Computed values

Ge(111), with one Cl on each top Ge atom, etch step (*Ge)3GeCl + HF(g) → (*Ge)3GeF + HCl(g) (HF replacing Cl), 1.25 nm² cell by HSE06-D3(BJ)//r²SCAN+rVV10 (remark: r2SCAN+rVV10 missed its lab check on barriers) -> activation barrier (from the adsorbed state) 1.33 eV, transition-state energy (relative to the separated reactants) 1.20 eV, reverse barrier (from the adsorbed products) 0.95 eV
4H-SiC(0001), with one H on each top Si atom, reaction Si-H* + MoO2Cl2 → Si-Cl* + MoHO2Cl, 0.98 nm² cell by optB88-vdW//r²SCAN+rVV10 (remark: r2SCAN+rVV10 missed its lab check on barriers; on the hexagonally stacked one of this polytype's two terraces) -> activation barrier (from the adsorbed state) 1.62 eV, transition-state energy (relative to the separated reactants) 1.23 eV
stepped silicon (001)-(2×1) surface, rebonded SB edge structure, all other surface sites capped by H, reaction SiHCl3(g) → SiCl3* + H* (dissociative adsorption) at the two atoms of the upper terrace's last dimer (bare Si and bare Si), cell cross-section 4.73 nm² parallel to the surface by r²SCAN+rVV10 (remark: this method missed its lab check on barriers) -> activation barrier (from the adsorbed state) 0.38 eV, transition-state energy (relative to the separated reactants) 0.04 eV, reverse barrier 2.48 eV, overall barrier (largest rise from any state to a later one) 0.38 eV
otherwise clean Si(001)-2×1 with one Ge atom in the nearest like top site not bonded to the site, reaction SiH2* → SiH* + H* (decomposition of an adsorbed fragment; the group's H moves to a surface Si atom that is two bonds from its site) bridging the two atoms of one dimer (Si and Si), cell cross-section 2.36 nm² parallel to the surface by HSE06-D3(BJ)//r²SCAN+rVV10 (remark: r2SCAN+rVV10 missed its lab check on barriers; the path was followed in a higher electronic state) -> activation barrier 1.20 eV, reverse barrier 1.06 eV
α-cristobalite SiO$_2$(101) with 4.9 ≡Si-OH per nm² (one OH per surface Si bearing it), etch step (*O)3Si(OH) + HF(g) → (*O)3SiF + H2O(g) (HF replacing OH, with a neighbouring group of the surface as the proton's relay), simulation cell with a 1.63 nm² cross-section parallel to the surface by HSE06-D3(BJ)//r²SCAN+rVV10 (remark: r2SCAN+rVV10 missed its lab check on barriers) -> activation barrier (from the adsorbed state) 1.95 eV, transition-state energy (relative to the separated reactants) 1.27 eV, reverse barrier (from the adsorbed products) 1.75 eV
clean Mo(110), reaction NMe3 → C3H8N* + H* (by C-H scission; NMe3 = trimethylamine), cell footprint 1.12 nm² by rev-vdW-DF2//r²SCAN+rVV10 (remark: r2SCAN+rVV10 missed its lab check on barriers) -> activation barrier (from the adsorbed state) 0.58 eV, transition-state energy (relative to the separated reactants) -0.59 eV
amorphous HfO2 with 6.7 OH per nm², reaction O-H* + Ru(EtCp)2 → O-Ru(EtCp)* + EtCpH (Ru(EtCp)2 = bis(ethylcyclopentadienyl)ruthenium) at a full inhibitor layer of 3-hexyne (bound by hexyne + H* → C6H11*; 2.5 per nm²), less one molecule per cell,, 1.19 nm² cell by optB88-vdW//r²SCAN+rVV10 (remark: not checked against measurements; crowded by its periodic images; from a constrained structure, not a true saddle; one patch of a glass that a learned potential made) -> activation barrier (from the adsorbed state) 2.23 eV
(0001) surface of β-Si$_3$N$_4$ terminated by OH (6.0 nm⁻²) and NH (6.0 nm⁻²), etch step (*N)SiF3 + HF(g) + NH3(g) → *NH + NH3(g) + SiF4(g) (HF breaking the last Si-N back bond, with NH3 as the proton's relay; once the site has reacted with 2 HF), computational cell spanning 1.50 nm² in the surface plane by rev-vdW-DF2//r²SCAN+rVV10 (remark: r2SCAN+rVV10 missed its lab check on barriers; a lower adsorbed state, with the proton already passed, may exist; a proton is already shared or passed in the adsorbed state; the surface is metastable, as it has a lower form) -> activation barrier (from the adsorbed state) 1.24 eV
bare Co(0001), reaction SiMe3(NMe2) → C5H14NSi* + H* (by C-H scission; SiMe3(NMe2) = (dimethylamino)trimethylsilane), 0.84 nm² cell by r²SCAN+rVV10 (remark: this method missed its lab check on barriers) -> activation barrier (from the adsorbed state) 0.69 eV, transition-state energy (relative to the separated reactants) -0.39 eV
bare anatase TiO2(101), etch step CH3Cl(g) → CH3 (on 1 O) + Cl (on 1 Ti) (CH3Cl breaking its C-Cl bond), 1.16 nm² cell by r²SCAN+rVV10 (remark: not checked against measurements) -> activation barrier (from the adsorbed state) 1.53 eV, transition-state energy (relative to the separated reactants) 0.91 eV, reverse barrier 1.73 eV, overall barrier (largest rise from any state to a later one) 1.53 eV
H/O/TiN(111) with a full O layer on the next-layer N sites and an H:O ratio of 1:3, H sitting on O, reaction O-H* + SiMe2(NMe2)2 → O-SiMe2(NMe2)* + HNMe2 (SiMe2(NMe2)2 = bis(dimethylamino)dimethylsilane), cell footprint 0.93 nm² by optB88-vdW//r²SCAN+rVV10 (remark: r2SCAN+rVV10 missed its lab check on barriers; from a constrained structure, not a true saddle) -> activation barrier (from the adsorbed state) 1.48 eV, transition-state energy (relative to the separated reactants) 0.16 eV
clean GaN(000-1) surface with gallium adatoms in a (2×2) arrangement, reaction GaCl3(g) → GaCl2* + Cl* (dissociative adsorption; GaCl2 goes to the N rest atom and Cl to the Ga adatom) at an adatom and the nearest rest atom (bare Ga and bare N), cell cross-section 1.05 nm² parallel to the surface by ωB97M-V//r²SCAN+rVV10 (remark: r2SCAN+rVV10 missed its lab check on barriers) -> activation barrier (from the adsorbed state) 0.41 eV, transition-state energy (relative to the separated reactants) -4.40 eV, reverse barrier 0.65 eV
amorphous Al2O3 with 7.2 OH per nm², reaction O-H* + Ru(EtCp)2 → O-Ru(EtCp)* + EtCpH (Ru(EtCp)2 = bis(ethylcyclopentadienyl)ruthenium) at a full inhibitor layer of aniline (bound by aniline + OH* → C6H6N* + H2O; 4.5 per nm²), less one molecule per cell,, 1.11 nm² cell by ωB97M-V//r²SCAN+rVV10 (remark: not checked against measurements; a surface atom is drawn up, over an unknown barrier; crowded by its periodic images; from a constrained structure, not a true saddle; one patch of a glass that a learned potential made; the slab has a lower form) -> activation barrier (from the adsorbed state) 4.92 eV